{"formula": "RuV₃S₆", "sg": "P1̄, #2", "xc": "DFT (r2SCAN)", "magnetic polarization J [T]": 0.071, "spin polarization ratio at the Fermi level [%]": 81}
{"formula": "MnIrSi", "sg": "P6̄2m, #189", "xc": "DFT (r2SCAN)", "lightness (L*)": 74, "CIELAB a*": 1, "color parameter b*": 4, "CIELAB chroma": 4}
{"formula": "La₃Ga₃Al₂", "sg": "Cmcm, #63", "xc": "DFT (r2SCAN)", "Ga–Ga nearest-neighbor distance [Å]": 2.45, "NN Ga–Al separation [Å]": 2.54, "NN La–Ga separation [Å]": 3.19, "NN La–Al separation [Å]": 3.26}
{"formula": "CrTa2O6", "sg": "C2/m", "xc": "r2SCAN+U", "electron band mass [m0]": 4.20}
{"formula": "La₇NBr₁₂", "sg": "R3̄, #148", "xc": "r2SCAN+rVV10", "average atomic basin volume of lanthanum from Bader analysis [Å³]": 23.7, "average atomic basin volume of nitrogen from Bader analysis [Å³]": 17.3, "average atomic basin volume of bromine from Bader analysis [Å³]": 37.5}
{"formula": "K₃USn₂S₆", "sg": "C2/m, #12", "xc": "r2SCAN+rVV10", "NN U–S separation [Å]": 2.65, "NN Sn–S separation [Å]": 2.88, "NN K–S separation [Å]": 3.13}
{"formula": "MoTe2", "sg": "P-6m2", "xc": "r2SCAN+rVV10", "me* (DOS) [m0]": 2.6, "effective density of states for electrons at T = 300 K [per cm³]": 1.1e+20, "spacing of the two lowest CBs [eV]": 0.54, "hole effective mass mh* [m0]": 1.1, "DOS effective mass m*_DOS (holes) [m0]": 2.0, "effective density of states in the valence band at 300 K [per cm³]": 7.1e+19}
{"formula": "RbHS₂O₇", "sg": "P2₁/c, #14", "xc": "DFT (r2SCAN)", "rate of change of the band gap with pressure [meV/GPa]": 137, "theoretical hydrostatic deformation potential of the gap (dE_g/dlnV) [eV]": -1.85, "theoretical slope of the minimum direct gap vs. ln(V/V0) [eV]": -1.85, "bulk modulus [GPa]": 13.5}
{"formula": "Cs₄HBr₂Cl", "sg": "P2/m, #10", "xc": "r2SCAN+rVV10", "energy separation between the two highest valence bands [eV]": 1.69}
{"formula": "V₂O₃", "sg": "Iba2, #45", "expt.": "V2O3 (monoclinic, C2/c): ordered moment 1.2 μB (for V, low-temperature insulating phase)", "xc": "r2SCAN+U", "largest local spin moment inside an integration sphere [μB]": 1.54, "avg. spin splitting (VBM − 1 eV to VBM) [eV]": 0.012, "avg. spin splitting (CBM to CBM + 1 eV) [eV]": 0.019, "stabilization energy of the best altermagnetic state over the best competing magnetic state [meV per magnetic atom]": 0.7}
{"formula": "GdPt₂Si₂", "sg": "P4/nmm, #129", "xc": "DFT (r2SCAN)", "resistivity–mean free path product along the worst axis [×10⁻¹⁶ Ω m²]": 22.7}
{"formula": "Pd₂PtGa", "sg": "Fmmm, #69", "xc": "DFT (r2SCAN)", "mean atoms-in-molecules (AIM) charge on Pd [e]": -0.17, "mean atoms-in-molecules (AIM) charge on Pt [e]": -0.47, "mean atoms-in-molecules (AIM) charge on Ga [e]": 0.82}